DFT results

With r2SCAN+rVV10, we obtain for the monoclinic Sb₂AsSe (401) surface (Cm) a surface energy γ of 0.3 J/m². Calculations on the hexagonal Sc₅Pb₃ (101̄0) surface (P6₃/mcm) with r2SCAN+rVV10 yield a surface energy γ of 1.3 J/m². With r2SCAN, we obtain for the orthorhombic AgCd₂GaS₄ (110) surface (Pmn2₁) a surface energy γ of 0.3 J/m². Calculations on the α-CuV₂O₆ (010) surface (P1̄) with r2SCAN+rVV10 yield a surface energy γ of 1.0 J/m². With r2SCAN, we obtain for the orthorhombic Ca₃GaAs₃ (100) surface (Pnma) (remark: may be polar) a surface energy γ of 1.0 J/m². Calculations on the (110) surface of CuCdInSe3 (I-42d) with r2SCAN+rVV10 yield a surface energy γ of 0.5 J/m². Calculations on the (112) surface of LaMg2Ni (Cmcm) (no spin) with r2SCAN yield a surface energy γ of 0.9 J/m². With r2SCAN, we obtain for the (211) surface of Hf2Si (I4/mcm) a surface energy γ of 2.3 J/m². Calculations on the orthorhombic Y₅Si₃N₉ (111) surface (Cmce) with r2SCAN (remark: perhaps lowered by a distortion) yield a surface energy γ of 2.0 J/m². With r2SCAN, we obtain for the tetragonal LiGeBO₄ (211) surface (I4̄) (remark: may be polar) a surface energy γ of 1.5 J/m². Calculations on the CrB-type TaB (111) surface with r2SCAN yield a surface energy γ of 3.3 J/m². With r2SCAN, we obtain for the cubic La₁₂Ni₆Ga (110) surface (Im3̄) (no spin) a surface energy γ of 0.8 J/m². Calculations on the (001) surface of Ta11Pt4 (P42/mnm) with r2SCAN yield a surface energy γ of 2.8 J/m². Calculations on the trigonal ordered ZnTe₀.₅S₀.₅ (101̄0) surface (P3m1) with r2SCAN+rVV10 yield a surface energy γ of 0.4 J/m². With r2SCAN, we obtain for the (110) surface of Sr2Rh2Si (C2/c) a surface energy γ of 0.8 J/m². Calculations on the tetragonal LaNiAsH (102) surface (P4/nmm) (no spin) with r2SCAN yield a surface energy γ of 0.9 J/m². With r2SCAN, we obtain for the (321) surface of CaMg8Pd4 (I4/mmm) a surface energy γ of 1.0 J/m². Calculations on the (21-30) surface of Hf5Sn3 (P63/mcm) with r2SCAN yield a surface energy γ of 1.6 J/m². With PBEsol, we obtain for the (11-20) surface of Ta2V3Mn (R-3m) (no spin) a surface energy γ of 3.4 J/m². With r2SCAN+rVV10, we obtain for the (101) surface of TiTa6W5 (Immm) a surface energy γ of 3.5 J/m². Calculations on the (210) surface of NdMg2Ag (Fm-3m) with r2SCAN yield a surface energy γ of 1.0 J/m². With r2SCAN, we obtain for the (102) surface of NbP (I41md) a surface energy γ of 2.5 J/m². With r2SCAN, we obtain for the hexagonal Zr₅Ge₃C (112̄2) surface (P6₃/mcm) a surface energy γ of 1.8 J/m². Calculations on the orthorhombic RaTi₂O₅ (001) surface (Pnma) with r2SCAN yield a surface energy γ of 0.7 J/m². With r2SCAN, we obtain for the orthorhombic MgTi₄N₅ (010) surface (Immm) a surface energy γ of 1.4 J/m². Calculations on the (120) surface of Cr4Re (I4/m) with r2SCAN yield a surface energy γ of 2.7 J/m². Calculations on the (20-25) surface of Y2Rh3Ge (R-3m) with r2SCAN yield a surface energy γ of 1.6 J/m². Calculations on the (31-1) surface of Sc5S7 (C2/m) with r2SCAN yield a surface energy γ of 0.6 J/m². Calculations on the (103) surface of Sr2CaTi3O9 (P4/mmm) with r2SCAN yield a surface energy γ of 1.2 J/m². Calculations on the rhombohedral ZnIn₂GeO₆ (011̄5) surface (R3) with r2SCAN (remark: may be polar) yield a surface energy γ of 1.4 J/m². With r2SCAN, we obtain for the orthorhombic ScPd₂Sn₂ (102) surface (Pmmn) a surface energy γ of 1.1 J/m². With r2SCAN, we obtain for the monoclinic Zr₂CoAs (101̄) surface (P2₁/m) a surface energy γ of 1.5 J/m².